Simulation summary

Crystal, Symmetry, System, Theory, Result
BaMnAs₂, I4/mmm, at 1.5 GPa, GAM, net magnetic moment 0.00 μB per atom
CdZn₇S₇Se, P3m1, -, optB88-vdW, calculated smallest direct gap 0.728 eV